With LDA, we obtain for Pb4S2SeTe [R-3m] a calculated largest energy gap near the Fermi level of 0.481 eV and a calculated HOMO-LUMO gap of 0.481 eV. Calculations on Co1 Ni2 Zn1 [I4/mmm, tetragonal] with PBEsol yield a lowest zone-center optical phonon frequency (negative if imaginary) of 199.3 cm^-1. With r²SCAN, we obtain for Ge3 Sc5 [Fmmm, orthorhombic] an average DOS within approximately ±0.4 eV of the Fermi level of 0.942 states/eV per atom. Calculations on the neutral platinum self-interstitial (Pt_i) in Pt2 Sc1 Sr1 Zn1 [I-4m2, tetragonal] (supercell size: 25 atoms) with r²SCAN yield a largest host-atom relaxation distance of 0.797 Å. Calculations on cupric molybdate [C2/c, monoclinic] with PBEsol (remark: doubtful) yield a b-axis length of 6.255 Å. With LDA, we obtain for the (100) surface of Cs2MoOCl5 [I4mm] (10.7 Å film) a calculated energy band gap of 0.22 eV. Calculations on a neutral aluminum antisite on the molybdenum site (Al_Mo) (site 3 of 3) in Al4 Cu4 Mo3 [Cm, monoclinic] (supercell size: 33 atoms) with r2SCAN+D3(BJ) yield an average DOS within approximately ±0.4 eV of the Fermi level of 0.519 states/eV per atom. Calculations on Cs2K2NiO4 [Cm] with optPBE-vdW (remark: doubtful: it includes the strain energy of another functional's geometry) yield a Cs4NiO4–K4NiO4 mixing energy (C2/m endmembers as reference) of 30.57 meV atom⁻¹. Calculations on Ca3 Se4 Sn1 [P4/mmm, tetragonal] with HSE06 yield an E_f of -1.75 eV atom⁻¹. With r²SCAN, we obtain for the neutral phosphorus self-interstitial (P_i) in Ag1 O8 P2 Rh1 [P-1, triclinic] (36-atom supercell, elemental reference states) an E_form of -2.24 eV. With r²SCAN, we obtain for Hg substituting for Al (site 1 of 2) in In5Al2Sb7 [Cm] (1 in 6) an a-axis length of 7.911 Å, a b-axis length of 4.565 Å, a c of 26.20 Å, an avg. dopant–NN distance (4 neighbors) of 2.827 Å and an atomic volume change ΔΩ/Ω0 of 0.515 %. With MS-B86bl, we obtain for Au4 Cu5 [I4/mmm, tetragonal] an average DOS within approximately ±0.4 eV of the Fermi level of 0.275 states/eV per atom.